With PBE0-1/3, we obtain for chlorine replacing fluorine (ClF) (site 1 of 3) in sodium hexafluoroscandate (Na₃ScF₆) (P2₁/c) (1 out of 24) a theoretical largest energy gap near the Fermi level of 9.328 eV and a theoretical ε(lowest unoccupied) − ε(highest occupied) of 9.328 eV. Calculations on O substituting for Cl in Rb2MnCl6 (Fm-3m) (1 in 24) with DFT-HSE06 (remark: doubtful) yield a theoretical largest energy gap near the Fermi level of 1.878 eV, a theoretical ε(lowest unoccupied) − ε(highest occupied) of 1.878 eV, a total magnetization of the cell of 11 μB and a highest spin magnetic moment among all atomic sites of 3.302 μB. With r²SCANh, we obtain for a nitrogen substitutional on oxygen (next to 2 Zr) in TiZrPb<sub>2</sub>O<sub>6</sub> (Cm, monoclinic) (substitution level 1/18) (remark: doubtful) a theoretical largest energy gap near the Fermi level of 1.488 eV. With DFT-r2SCAN, we obtain for Al<sub>2</sub>In<sub>2</sub>P<sub>3</sub>As (Fmm2, orthorhombic) a theoretical largest energy gap near the Fermi level of 1.692 eV and a theoretical ε(lowest unoccupied) − ε(highest occupied) of 1.692 eV. With DFT-HSE06, we obtain for Na2AgCl3 (I4/mmm) a theoretical largest energy gap near the Fermi level of 3.476 eV and a theoretical ε(lowest unoccupied) − ε(highest occupied) of 3.476 eV. With RS-DDH, we obtain for an antimony substitutional on selenium in Ag<sub>3</sub>NO<sub>3</sub>Se (R3c, rhombohedral) (substitution level 1/4) a theoretical largest energy gap near the Fermi level of 1.450 eV and a theoretical ε(lowest unoccupied) − ε(highest occupied) of 0.000 eV. Calculations on a neutral tellurium antisite on the selenium site in NbRb<sub>3</sub>Se<sub>3</sub>Te (R3m, rhombohedral) (32 atoms/cell) with DFT-HSE06 yield a theoretical largest energy gap near the Fermi level of 2.422 eV and a theoretical ε(lowest unoccupied) − ε(highest occupied) of 2.422 eV. With DFT-HSE06, we obtain for a neutral missing aluminum atom (next to 3 P and 1 Sb) in Al<sub>2</sub>PSb (R3m, rhombohedral) (72 atoms/cell) (remark: doubtful) a theoretical largest energy gap near the Fermi level of 0.597 eV and a theoretical ε(lowest unoccupied) − ε(highest occupied) of 0.000 eV. With vdW-DF3-opt1, we obtain for a selenium substitutional on zinc in cubic spinel Ga<sub>2</sub>ZnO<sub>4</sub> (substitution level 1/4) (remark: doubtful) a theoretical largest energy gap near the Fermi level of 0.915 eV. With SCAN+rVV10, we obtain for a neutral native tin interstitial in SnCdCl<sub>6</sub> (R-3, rhombohedral) (32 atoms/cell) a theoretical largest energy gap near the Fermi level of 1.282 eV and a theoretical ε(lowest unoccupied) − ε(highest occupied) of 1.282 eV. Calculations on an arsenic substitutional on germanium in SnGeSi (I-4m2, tetragonal) (substitution level 1/10) with DFT-HSE06 yield a theoretical largest energy gap near the Fermi level of 0.384 eV and a theoretical ε(lowest unoccupied) − ε(highest occupied) of 0.000 eV. Calculations on AgS2 (Cc) with DFT-PBEsol yield a theoretical largest energy gap near the Fermi level of 1.357 eV and a theoretical ε(lowest unoccupied) − ε(highest occupied) of 1.357 eV.